Calculated properties

bilayer of GaSe-type GaInS2 (S-Ga-In-S from the bottom) on GaSe in AbbA BccB stacking, sites lettered from the bottom, anions in capitals, strained to a common lattice by HSE06-D3(BJ) on r²SCAN+rVV10 geometries (remark: not checked against measurements) -> electrostatic potential step (vacuum above minus below) -414.8 mV
β-Si3N4(0001) terminated with 6.0 NH2 and 6.0 NH groups per nm², reaction N-GaEt2* + NH3 + NH3 → N-GaEt(NH2)* + C2H6 + NH3 (co-reactant's ligand exchange; following N-H* + GaEt3 → N-GaEt2* + C2H6; the grafted Ga is bonded to one N and one NH2 of the surface), 1.50 nm² cell by transition-state theory on HSE06-D3(BJ)//r²SCAN+rVV10 (remark: r2SCAN+rVV10 missed its lab check on barriers) -> log10 of the rate constant of crossing the barrier in s⁻¹ (from the adsorbed state, 100 °C) -12.4, log10 of the rate constant of crossing the barrier in s⁻¹ (from the adsorbed state, 200 °C) -7.5, log10 of the rate constant of crossing the barrier in s⁻¹ (from the adsorbed state, 300 °C) -4.4, log10 of the rate constant of crossing the barrier in s⁻¹ (from the adsorbed state, 400 °C) -2.2
the reaction Ru(chd)(CO)2* → Ru(chd)(CO)* + CO* on Ru(10-11), chd: 1,3-cyclohexadiene by harmonic transition-state theory on r²SCAN+rVV10//rev-vdW-DF2 (remark: the same calculation in rev-vdW-DF2 missed its lab check on barriers; an adsorbate's ring lies on the surface, and has nearly left its metal; no saddle was found on the path) -> log10 of the backward rate constant in s⁻¹ (300 °C, per site at unit coverages) 4.7
alpha-Al2O3, F_i, charge +1, no free-carrier scattering, 1e20 defects/cm³ by HSE06 (partly with r²SCAN force constants) + T-matrix and Boltzmann transport (remark: the same calculation in r2SCAN missed its lab check on dopants that give free carriers; the defect's scattering is probably a little low) -> mean phonon-defect scattering rate from the force-constant change alone (2 THz) 2.6 ns⁻¹, mean phonon-defect scattering rate from the force-constant change alone (3 THz) 22 ns⁻¹, mean phonon-defect scattering rate from the force-constant change alone (4 THz) 170 ns⁻¹, mean phonon-defect scattering rate from the force-constant change alone (6 THz) 120 ns⁻¹, mean phonon-defect scattering rate from the force-constant change alone (8 THz) 120 ns⁻¹, mean phonon-defect scattering rate from the force-constant change alone (12 THz) 140 ns⁻¹
one molybdenum adatom on a 1×1 commensurate cobalt overlayer two atomic layers thick on Rh(111) by DFT (PBEsol) (remark: it's partly embedded in the top layer; functionals disagree on its spin; the added element's arrangement is assumed) -> distance to the nearest Co atom (at its lowest site) 2.21 Å, height above the clean surface's outermost atom (at its lowest site) 0.83 Å, Bader charge (at its lowest site) 0.46 e, magnitude of its Hirshfeld spin moment (at its lowest site) 0.78 μB
pristine W(110), O atom (bonded to H and C, and to W of the surface) of intact adsorbed CF3COOH, coverage 0.88 per nm² by r²SCAN+rVV10 -> bond length O-H 0.97 Å, bond length O-C 1.45 Å, bond length O-W (to the surface) 2.23 Å, height above the adsorbate-free surface's top heavy atom 2.2 Å
hydroxylated bixbyite Y2O3(111), with 3.1 bridging OH per nm², reaction O-H* + Y(MeCp)3 → O-Y(MeCp)2* + MeCpH (first ligand exchange), 1.94 nm² cell by ωB97M-V//r²SCAN+rVV10 (remark: r2SCAN+rVV10 missed its lab check on barriers; a higher saddle may lie on the way; the path ends above the lowest product, and the step's own rise may be far lower) -> overall barrier (largest rise from any state to a later one, desorption included) 1.56 eV
Ge, Pt_Ge, at the measured lattice, charge -1, spin 1/2, about Cs symmetry, nucleus: Ge with 4 Ge at 2.45 Å, 6.26 Å from the atom with the most spin, mean of 2 alike by PBEsol on HSE06 geometries (remark: not a gapped ground state in this method; sensitive to the k-mesh; rough, as it's sensitive to the k-mesh; the isotropic part lacks core polarization) -> isotropic ⁷³Ge hyperfine coupling a -6.39 MHz, axial ⁷³Ge hyperfine coupling b (A∥ = a + 2b) -0.30 MHz
beta-Ga2O3 in C2/m, Fe on Ga's site next to interstitial H, charge 0, spin 2, on the Ga site with 6 O at a mean 2.00 Å, about C1 symmetry, nucleus: O with 1 H at 0.99 Å, 2 Ga at 1.90 to 2.07 Å and 1 Fe at 2.30 Å, 2.3 Å from the atom with the most spin by HSE06 hybrid DFT -> principal ¹⁷O hyperfine value (smallest in size) -8.74 MHz, principal ¹⁷O hyperfine value (middle in size) -8.95 MHz, principal ¹⁷O hyperfine value (largest in size) -13.2 MHz, core-polarization part of the isotropic ¹⁷O hyperfine coupling 0.46 MHz
pristine Ir(111), N atom (bonded to 2 C and Hf, and to Ir of the surface; one of 2 alike) of intact adsorbed Hf(NEtMe)4, coverage 0.63 per nm² by RPBE ΔSCF on r²SCAN+rVV10 geometries (remark: its lab check passed, but had no case like this) -> core-level N 1s binding energy (from the Fermi level, calibrated to one measured line) 397.95 eV
reaction 2 Ni(iPr-amd)2(g) + 1/2 Si2Cl6(g) + 15/2 H2(g) → Ni2Si(s) + 4 CH3CH(CH3)NCHCH3(g) + 4 CH3CHCH2(g) + 3 HCl(g) + 4 NH3(g), iPr-amd: N,N'-diisopropylacetamidinate by rev-vdW-DF2 (remark: this method missed its lab check, putting depositions too far uphill) -> electronic reaction energy -0.02 eV, reaction free energy with each gas at 1 bar (200 °C) -4.94 eV, reaction free energy with each gas at 1 bar (300 °C) -6.06 eV, reaction free energy with each gas at 1 bar (400 °C) -7.13 eV
tungstenite (WS2) in P63/mmc, H_i–Mo_W center, 2H polytype, at the measured lattice, charge -1, Cs symmetry, atom: the defect's H, with 1 S as neighbours by r2SCAN meta-GGA -> on-site force constant (stiffest axis, with all other atoms held) 10.6 eV/Å², on-site force constant (middle axis, with all other atoms held) 2.50 eV/Å², on-site force constant (softest axis, with all other atoms held) 1.91 eV/Å², harmonic zero-point energy with H less that with D 58 meV
complex of one oxygen vacancy and 2 fluorine atoms near the interface of Si4O5N2 on Si(001), 4.7 Å into the amorphous Si4O5N2 from interface 1 by HISS (remark: one site in one model; the defect moves or rebonds away from this site; its rebonding leaves an atom further out short of a bond; its depth differs with its charge; not checked against measurements) -> binding energy (positive if bound) relative to 2 free F atoms (Fermi level at the VBM of Si) 12.29 eV, binding energy (positive if bound) relative to 2 free F atoms (Fermi level at mid-gap of Si) 13.00 eV
gaseous WO2(NEt2)2, name: bis(diethylamido)dioxotungsten by ωB97M-V//ωB97X-D3(BJ) (remark: not checked against measurements) -> vertical ionization energy 8.19 eV, adiabatic ionization energy 7.92 eV, adiabatic electron affinity 0.63 eV, anion vertical detachment energy 1.70 eV
Si(100)-(2×1):H with one H bonded to each Si of every dimer, band of the antisymmetric C-H stretch of CH3 bonded to O (4 modes per cell) at the reacting site after the step Si-H* + SiPh(OMe)3 → Si-SiPh(OMe)2* + MeOH, 1.2 nm² cell by r²SCAN+rVV10 (remark: not checked against measurements; the product may have lower forms) -> infrared intensity (per cell, field normal to the surface) 8.8 km/mol
2H-MoTe2 in P63/mmc, Na_Mo by r²SCAN+rVV10 with HSE06 band edges (remark: a charge may not be stable; a further charge may be stable) -> highest stable charge 1 e
CH3CHCHC(CH3)O adspecies on the Al termination of NiAl(100) by RPBE//rev-vdW-DF2 (remark: the same calculation in rev-vdW-DF2 missed its lab check) -> adsorption energy (negative if bound) -2.10 eV, formation energy (against CH4(g), H2O(g) and H2(g)) 3.86 eV
hexagonal Ti5Si3 in P63/mcm, dissolved La, rich limits set by the pure elements or spontaneous vacancies, ignoring other compounds by r2SCAN meta-GGA (remark: this method missed its lab check; this route is in doubt) -> equilibrium activation energy of diffusion by Ti vacancies, from its most stable site (Ti-rich) 5.38 eV, equilibrium activation energy of diffusion by Ti vacancies, from its most stable site (Si-rich) 4.07 eV
NiSi in Pnma, dissolved Rh, rich limits set by the pure elements or spontaneous vacancies, ignoring other compounds by r2SCAN meta-GGA (remark: this method missed its lab check) -> equilibrium activation energy of diffusion by Ni vacancies, from its most stable site (Ni-rich) 4.67 eV, equilibrium activation energy of diffusion by Ni vacancies, from its most stable site (Si-rich) 3.72 eV
amorphous HfO2 on amorphous InGaZnO4, O atom (bonded to 1 H at 0.97 Å and 2 Hf at 2.23 to 2.25 Å; bonded to the added H; at the interface) at interstitial H (charge +1; 0.4 Å into the amorphous HfO2 from the interface) in a stack by PBEsol ΔSCF on HSE06 geometries (remark: atoms' shifts narrowly missed their lab check; one small model of the interface; includes a wider rearrangement of the stack) -> core-level O 1s binding-energy shift (relative to the mean line inside the atom's own layer without the defect) 1.42 eV, initial-state part of the O 1s shift (relative to the mean line inside the atom's own layer without the defect) 0.81 eV, final-state (screening) part of the O 1s shift (relative to the mean line inside the atom's own layer without the defect) 0.61 eV
surface reaction cyclo[C(CH2CH3)(SiI2)CHCHCHCH](ads) → EtCp(ads) + SiI2(ads) on CoSi2(110) with mixed Co/Si termination by rev-vdW-DF2 -> C-Si distance in the transition state (breaking bond) 2.58 Å, magnitude of the transition state's imaginary frequency (rigid slab) 99 cm-1, net Bader charge on the adsorbate in the transition state -0.26 e, zero-point correction to the forward barrier -0.05 eV
HfO2 in Pca21, Y on Hf's site next to a vacancy of O, in its lowest form at each charge by HSE06 hybrid DFT (remark: not checked against measurements) -> change in formation energy at a hydrostatic volume change of -1.5% (charge +1, Fermi level at the valence band top) 105 meV, change in formation energy at a hydrostatic volume change of +1.5% (charge +1, Fermi level at the valence band top) -111 meV, change in formation energy at -2% biaxial strain in the (001) plane (charge +1, Fermi level at the valence band top) 101 meV, change in formation energy at +2% biaxial strain in the (001) plane (charge +1, Fermi level at the valence band top) -132 meV, change in formation energy at -1% strain under uniaxial stress along [100] (charge +1, Fermi level at the valence band top) 31 meV, change in formation energy at +1% strain under uniaxial stress along [100] (charge +1, Fermi level at the valence band top) -37 meV
reaction Ni(Cp)* + O* → Ni(cyclo[CCHCHCHCH])* + OH* on Ni(111) by harmonic transition-state theory on r²SCAN+rVV10//rev-vdW-DF2 (remark: the same calculation in rev-vdW-DF2 missed its lab check on barriers; an adsorbate's ring lies on the surface, and has nearly left its metal) -> log10 of the backward rate constant in s⁻¹ (300 °C, per site at unit coverages) 2.9
gaseous Mo(acac), name: (acetylacetonato)molybdenum by CCSD(T)//ωB97X-D3(BJ) (remark: not checked against measurements; a ground state's spin is unsure) -> vertical ionization energy 5.83 eV, adiabatic ionization energy 5.42 eV, vertical electron affinity 0.49 eV, adiabatic electron affinity 0.88 eV, anion vertical detachment energy 1.06 eV